- InGa4Bi5 in I-4m2: HISS mean atomic volume 32.5 Å³ per atom
- Cd4ZnS2Se3 in Imm2: PBE0 calculated smallest direct gap 2.390 eV
- rhombohedral Mg2Co3Ga in R-3m, -1% biaxial strain in the (0001) plane: AM05 magnetization M 0.63 Bohr magnetons per atom
- triclinic Rb3Cr3Se2S4 in P1: MS-B86bl (remark: doubtful: it includes the strain energy of another functional's geometry) mixing enthalpy with respect to R3m RbCrSe2 and R3m RbCrS2 8.567 meV/atom
- orthorhombic NiGe in Pnma, +2% uniaxial strain along [001]: OFR2 DOS within ~0.2 eV of E_F 0.339 states/eV per atom, strain-induced change in total energy 2.085 meV/atom, uniaxial stress (+ tensile, − compressive) 2.023 GPa
- orthorhombic Y2HfIn2 in Immm: LDA (VWN) DOS within ~0.2 eV of E_F 1.121 states/eV per atom
- Ti2MoS4Se2 in P-6m2: DFT-LDA DOS within ~0.2 eV of E_F 0.460 states/eV per atom
- rhombohedral Cs5CuAs2 in R-3m: r²SCAN static ε_r 16.1
- orthorhombic WV3C4 in Pmm2: TM ΔE_f -0.16 eV per atom
- monoclinic In2GaP2As in C2: PBEsol+D3 (remark: doubtful: it includes the strain energy of another functional's geometry) ΔE_f -0.25 eV per atom
- cubic TaMo2 in Fd-3m: SOGGA Hill-averaged Poisson ratio 0.389, polycrystalline P-wave velocity 5.205 km s⁻¹, S-wave velocity of the polycrystalline material 2.220 km s⁻¹, Debye temperature from elastic wave velocities 293.2 K
- trigonal BeHg5Se4Te2 in P3m1: r²SCAN lowest optical phonon frequency at Γ (imaginary shown as negative) 12.53 cm^-1
- Y2OS2 in Cmc21: MACE-MPA-0+D3(BJ) (machine-learned potential) compression modulus 92 GPa
- Ge5Si3 in Pm, +3.6% biaxial strain in the (001) plane: MACE-MPA-0 (machine-learned potential) lowest optical phonon frequency at Γ (imaginary shown as negative) 78.67 cm^-1
- orthorhombic ordered Si0.5Sn0.5O2 in Cmmm: r²SCAN lowest optical phonon frequency at Γ (imaginary shown as negative) 150.2 cm^-1, κ_l,avg (300 K) 29.97 W/(m K), directionally averaged lattice thermal conductivity at 300 K without isotope scattering 31.16 W/(m K)
- Ba2HfO4 in I4/mmm: G0W0+BSE refractive index n at 589 nm with electron-hole interaction 2.104
- monoclinic In8SnPb in C2/m, -2.4% biaxial strain in the (010) plane, other dimensions held: r²SCAN average nearest-neighbour interatomic distance 3.217 angstrom, shortest Sn–X distance (X in the first shell) 3.241 angstrom, maximum first-shell bond length around tin 3.741 angstrom
- tetragonal EuAgSeF in P4/nmm, +2% uniaxial strain along [110]: HSE lowest optical phonon frequency at Γ (imaginary shown as negative) 43.88 cm^-1
- trigonal MgCd2STe2 in P3m1: GGA-PBEsol Debye temperature from elastic wave velocities 185.1 K
- Mn2GaGe in Fm-3m: HSE ΔE_f 0.04 eV per atom
- tetragonal Cs2AsCl5 in I4mm: r²SCAN (remark: without LO-TO splitting) ω_max(Γ) 368 cm^-1
- hexagonal Cd2MnTe3 in P6_3mc: HSE (remark: not the ground state) m_e* 0.11 m_e
- hexagonal Si5C in P-6m2, -2% uniaxial strain along [1-100]: GGA-PBEsol mean atomic volume 16.3 Å³ per atom
- HfTi2SiC4 in P3m1, +0.8% biaxial strain in the (0001) plane: r²SCAN a 3.395 angstrom, unit-cell edge length c 10.51 angstrom, mass per unit volume 5.545 g/cm^3, average nearest-neighbour interatomic distance 1.989 angstrom, shortest Si–X distance (X in the first shell) 1.847 angstrom, maximum first-shell bond length around silicon 2.025 angstrom